Simulation summary

When monoclinic BaLiB3S6 (Cc) (+2% biaxial strain in the (001) plane) is calculated with PET-OMat-S (machine-learned potential), the ΔE vs. the undeformed cell is 2.614 meV/atom and the half-trace of the in-plane stress tensor (compression negative) is 0.888 GPa.
When triclinic SnPb5S4Se2 (P1) (+0.5% biaxial strain in the (001) plane) is calculated with PBEsol, the ΔE vs. the undeformed cell is 0.593 meV/atom and the half-trace of the in-plane stress tensor (compression negative) is 0.715 GPa.
When orthorhombic SnPbSSe (Pmm2) (+2.4% shear strain between [100] and [010]) is calculated with LDA (remark: doubtful), the ΔE vs. the undeformed cell is 0.711 meV/atom and the shearing stress is 0.391 GPa.
When Pb2FeNbO6 (P4/mmm) (-0.8% biaxial strain in the (001) plane) is calculated with MACE-MPA-0 (machine-learned potential), the ΔE vs. the undeformed cell is 1.598 meV/atom and the half-trace of the in-plane stress tensor (compression negative) is -2.431 GPa.